First-principles data

With r2SCAN+rVV10, against HSE06's band edges, we obtain for Al_Sn in CaMgSn₂N₄ in #166 an aluminum acceptor ionization energy of 0.42 eV and a distance of the deepest charge transition level from the closer band edge of 0.42 eV.